Computed values

According to one-shot HSE06 on r²SCAN+rVV10 orbitals and geometries, an M-phase (P21/c) ZrO2 (011) film with 8 layers of metal ions and vacuum on both sides (biaxially strained by -3%, no adsorbates) (remark: not checked against measurements; the k-mesh can miss a band edge) has an electron affinity (from the bulk band edge, mean of both faces) of 2.67 eV.